Simulation summary

| formula | symmetry | case | method | result |
|---|---|---|---|---|
| VHf4C3As2(10-12) surface | P-3m1 | - | GGA-PBEsol | work function 4.07 eV |
| VNb5S8 | Pmna | - | r²SCAN | bulk modulus 108 GPa |
| Co2VO5 | Pnnm | - | r2SCAN+U | largest atomic moment 2.41 μB; magnetisation 0.57 T; lead of parallel spins over the best other order 1 meV per magnetic atom |
| Au4Cu2La | Pnma | - | r²SCAN | density 13.55 g/cm³; energy above competing phases 51 meV/atom; cohesive energy 4.06 eV/atom; states at Fermi level 0.40 per eV per atom |
| Cs2Ag3ZrF12 | C2 | - | r²SCAN | gain of the lowest order found, collinear or not, over the try's own 0.0 meV per magnetic atom; gain of a non-collinear order with the crystal held 0.0 meV per magnetic atom; gain of a non-collinear order over the lowest collinear one 0.0 meV per magnetic atom; gain of a non-coplanar order over the lowest flat or collinear one 0.0 meV per magnetic atom; lead of the lowest order, collinear or not, over parallel spins 61 meV per magnetic atom; magnetisation with spins free to turn 0.00 T |
| CdBr2Cl3 | P-1 | - | r2SCAN+rVV10 | density 3.72 g/cm³; energy above competing phases 45 meV/atom; cohesive energy 2.09 eV/atom |
| Bi3W | P2/m | - | r2SCAN+rVV10 | density 11.37 g/cm³; energy above competing phases 61 meV/atom; cohesive energy 3.95 eV/atom; states at Fermi level 0.30 per eV per atom |
| PtScAs | F-43m | - | r2SCAN+rVV10 | density 9.17 g/cm³; cohesive energy 5.70 eV/atom; states at Fermi level 0.00 per eV per atom |
| Nb7Sb8Te6 | Im-3m | - | r²SCAN | density 8.07 g/cm³; energy above competing phases 86 meV/atom; cohesive energy 4.09 eV/atom; states at Fermi level 0.32 per eV per atom |
| MoAsO4 | Cc | - | r2SCAN+DMFT on the frontier bands at 600 K, paramagnetic | lasting local moment by DMFT on the frontier bands 0.90 μB |
| MnCuZnP2 | Immm | - | r2SCAN+rVV10 | net magnetic moment 0.00 μB/atom |
| ZnMg2Te3 | Cmc2_1 | light: 450, lifetime: 1, gap: HSE06, bands: semilocal | AMSET (on r2SCAN's bands) | mobility of electrons in the cell 267.2 cm²/(V s); mobility of holes in the cell 22.4 cm²/(V s) |